## gas-phase dissociative ionization e⁻ + In(vinyl)2 → In(vinyl) + C2H3⁺ + 2 e⁻
r2SCAN-D4//ωB97X-D3(BJ) results
remark: not checked against measurements
thermochemical threshold energy at 0 K: 10.11 eV

## gas-phase dissociative electron attachment e⁻ + BMe3(NCMe) → BMe2(NCMe) + CH3⁻, NCMe: acetonitrile
r2SCAN-D4//ωB97X-D3(BJ) results
remark: not checked against measurements
thermochemical threshold energy at 0 K: 2.38 eV

## the gas-phase dissociative electron attachment e⁻ + ZrCp2Cl → ZrCpCl⁻ + Cp
PBE0-D3(BJ)//ωB97X-D3(BJ) results
remark: not checked against measurements; a ground state's spin is unsure
thermochemical threshold energy at 0 K: 3.56 eV

## the gas-phase ion-pair formation e⁻ + Ru(CO)3(py) → Ru(CO)3⁻ + pyridine⁺ + e⁻, py: pyridine
ωB97M-V//ωB97X-D3(BJ) results
remark: not checked against measurements
thermochemical threshold energy at 0 K: 9.07 eV

## the gas-phase dissociative ionization e⁻ + ZnF(OH) → Zn(OH)⁺ + F + 2 e⁻
PBE0-D3(BJ)//ωB97X-D3(BJ) results
remark: not checked against measurements
thermochemical threshold energy at 0 K: 13.81 eV

## gas-phase dissociative electron attachment e⁻ + Ru(allyl)Br → Ru(allyl)⁻ + Br
CCSD(T)//ωB97X-D3(BJ) results
remark: not checked against measurements; a ground state's spin is unsure; lacks the spin-orbit correction
thermochemical threshold energy at 0 K: 3.29 eV

## electron ionization of gaseous B(CF₃)₃ with neutral loss of B(CF₃)₂ to leave CF₃⁺ and 2 free electrons
r2SCAN-D4//ωB97X-D3(BJ) results
remark: not checked against measurements
thermochemical threshold energy at 0 K: 13.13 eV

## gas-phase dissociative ionization e⁻ + Al(nPr)Cl → AlCl⁺ + nPr + 2 e⁻
B2GP-PLYP-D3(BJ)//ωB97X-D3(BJ) results
remark: not checked against measurements
thermochemical threshold energy at 0 K: 10.41 eV

## the gas-phase dissociative electron attachment e⁻ + CH2Cl → CH2 + Cl⁻
B2GP-PLYP-D3(BJ)//ωB97X-D3(BJ) results
remark: not checked against measurements
thermochemical threshold energy at 0 K: 0.47 eV

## gas-phase ion-pair formation e⁻ + MoO2Cl2(py) → MoOCl2(py)⁺ + O⁻ + e⁻, py: pyridine
r2SCAN-D4//ωB97X-D3(BJ) results
remark: not checked against measurements
thermochemical threshold energy at 0 K: 11.20 eV

## process CH₂CHO(g) + e⁻ → CHCHO(g) + H⁺(g) + 2e⁻, parent molecule: vinoxy radical
B2GP-PLYP-D3(BJ)//ωB97X-D3(BJ) results
remark: not checked against measurements; a species has a lower, rearranged form
thermochemical threshold energy at 0 K: 18.23 eV

## Cl⁻ production by DEA to gas-phase SiF₂ClBr with SiF₂Br as the neutral fragment
ωB97M-V//ωB97X-D3(BJ) results
remark: not checked against measurements
thermochemical threshold energy at 0 K: 1.34 eV

## electron ionization of gaseous AsO₂(OH) with neutral loss of AsO₂ to leave OH⁺ and 2 free electrons
r2SCAN-D4//ωB97X-D3(BJ) results
remark: not checked against measurements
thermochemical threshold energy at 0 K: 15.98 eV

## gas-phase negative ion formation via e⁻ + ZrF₄(NH₃) → ZrF₃(NH₃)⁻ + F
r2SCAN-D4//ωB97X-D3(BJ) results
remark: not checked against measurements
thermochemical threshold energy at 0 K: 6.34 eV

## the gas-phase ion-pair formation e⁻ + CrF5 → CrF4⁺ + F⁻ + e⁻
r2SCAN-D4//ωB97X-D3(BJ) results
remark: not checked against measurements
thermochemical threshold energy at 0 K: 10.11 eV

## gas-phase dissociative electron attachment e⁻ + Ni(OH)(acac) → Ni(OH) + acac⁻, acac: acetylacetonato
ωB97M-V//ωB97X-D3(BJ) results
remark: not checked against measurements
thermochemical threshold energy at 0 K: 1.42 eV